DFT results

Q: What does r2SCAN+rVV10 give for a bilayer of boron phosphide on MoSSe (S-Mo-Se from the bottom) in AbA Cb stacking (stacking listed bottom to top, anions in uppercase, layers strained to a common in-plane lattice constant) (remark: not checked against measurements)?
A: The E − E(AbA Ba) is -21.36 meV per unit cell, the spacing of the atomic planes bounding the van der Waals gap is 3.477 Å, the potential step ΔV (upper minus lower vacuum) is 914.4 mV, the rigid-layer shear mode frequency is 26.4 cm⁻¹, the rigid-layer breathing mode frequency is 54.6 cm⁻¹ and the Δn_e transferred from the lower to the upper layer is -7.02 ×10¹² cm⁻².